Calculated properties

Within hybrid DFT (HSE06), the C_O–Sc_Hf complex in ordered Hf0.5Zr0.5O2 (space group Pc) (polar orthorhombic phase, Hf and Zr in alternate (001) planes, charge 0, spin 1/2, on the O site with 2 Hf and 1 Zr at a mean 2.11 Å, about C1 symmetry, nucleus: O with 2 Hf at 2.13 to 2.18 Å and 2 Zr at 2.16 to 2.28 Å, 4.39 Å from the atom with the most spin) (remark: this charge is never the stable one) is found to have a smallest-magnitude principal value of the ¹⁷O hyperfine tensor of -6.09 MHz, a principal component of A(¹⁷O) with the second-largest magnitude of -6.13 MHz, a largest-magnitude principal value of the ¹⁷O hyperfine tensor of -15.4 MHz and a core-polarisation term of the isotropic ¹⁷O HFCC of 2.44 MHz.
Within hybrid DFT (HSE06), Mg on Hf's site next to Sc on Hf's site in monoclinic HfO2 (space group P21/c) (charge 0, spin 1/2, about C1 symmetry, nucleus: O with 1 O at 1.33 Å, 1 Mg at 2.28 Å and 1 Hf at 2.31 Å, 1.33 Å from the atom with the most spin) is found to have a smallest-magnitude principal value of the ¹⁷O hyperfine tensor of 35.9 MHz, a principal component of A(¹⁷O) with the second-largest magnitude of 39.5 MHz, a largest-magnitude principal value of the ¹⁷O hyperfine tensor of -197 MHz and a core-polarisation term of the isotropic ¹⁷O HFCC of 64.0 MHz.
Within hybrid DFT (HSE06), Tc_Mg in magnesium monoxide (charge 0, spin 1/2, about D4h symmetry, nucleus: O with 6 Mg at 2.09 to 2.10 Å, 4.7 Å from the atom with the most spin, mean of 8 alike) is found to have a smallest-magnitude principal value of the ¹⁷O hyperfine tensor of -0.33 MHz, a principal component of A(¹⁷O) with the second-largest magnitude of -0.34 MHz, a largest-magnitude principal value of the ¹⁷O hyperfine tensor of -0.96 MHz and a core-polarisation term of the isotropic ¹⁷O HFCC of 0.08 MHz.
Ca on Al's site next to a vacancy of O in α-Al2O3 (space group R-3c) (charge 0, spin 1/2, about C1 symmetry, nucleus: O with 4 Al at 1.91 to 1.97 Å, 4.22 Å from the atom with the most spin) was studied in hybrid DFT (HSE06), where its smallest-magnitude principal value of the ¹⁷O hyperfine tensor equals -22.9 MHz, its principal component of A(¹⁷O) with the second-largest magnitude equals -23.0 MHz, its largest-magnitude principal value of the ¹⁷O hyperfine tensor equals -35.7 MHz and its core-polarisation term of the isotropic ¹⁷O HFCC equals 2.85 MHz.
Co on Zr's site in monoclinic ZrO2 (space group P21/c) (charge -2, spin 3/2, about C1 symmetry, nucleus: O with 2 Zr at 1.99 to 2.01 Å and 1 Co at 2.16 Å, 2.16 Å from the atom with the most spin) was studied in hybrid DFT (HSE06), where its smallest-magnitude principal value of the ¹⁷O hyperfine tensor equals -7.17 MHz, its principal component of A(¹⁷O) with the second-largest magnitude equals -7.92 MHz, its largest-magnitude principal value of the ¹⁷O hyperfine tensor equals -15.3 MHz and its core-polarisation term of the isotropic ¹⁷O HFCC equals 1.64 MHz.
Within hybrid DFT (HSE06), the S_O–Sn_Si complex in α-quartz silicon(IV) oxide (charge +3, spin 1/2, about C1 symmetry, nucleus: O with 2 Si at 1.61 to 1.62 Å, 2.97 Å from the atom with the most spin) is found to have a smallest-magnitude principal value of the ¹⁷O hyperfine tensor of -7.79 MHz, a principal component of A(¹⁷O) with the second-largest magnitude of -7.81 MHz, a largest-magnitude principal value of the ¹⁷O hyperfine tensor of -19.0 MHz and a core-polarisation term of the isotropic ¹⁷O HFCC of 2.70 MHz.
Within hybrid DFT (HSE06), Co_Sn in rutile tin(IV) oxide (space group P42/mnm) (charge 0, spin 1/2, about D2h symmetry, nucleus: O with 1 Co at 1.92 Å and 2 Sn at 2.11 Å, 1.92 Å from the atom with the most spin, mean of 2 alike) is found to have a smallest-magnitude principal value of the ¹⁷O hyperfine tensor of 0.08 MHz, a principal component of A(¹⁷O) with the second-largest magnitude of 19.5 MHz, a largest-magnitude principal value of the ¹⁷O hyperfine tensor of -25.8 MHz and a core-polarisation term of the isotropic ¹⁷O HFCC of 0.35 MHz.
Within hybrid DFT (HSE06), the Hf_Y–H_i complex in cubic yttrium sesquioxide (charge +1, spin 1/2, on the Y site with 6 O at a mean 2.28 Å, about C1 symmetry, nucleus: O with 4 Y at 2.26 to 2.33 Å and 1 H at 2.42 Å, 2.42 Å from the atom with the most spin) (remark: this charge is never the stable one) is found to have a smallest-magnitude principal value of the ¹⁷O hyperfine tensor of -7.01 MHz, a principal component of A(¹⁷O) with the second-largest magnitude of -7.15 MHz, a largest-magnitude principal value of the ¹⁷O hyperfine tensor of -48.4 MHz and a core-polarisation term of the isotropic ¹⁷O HFCC of 11.7 MHz.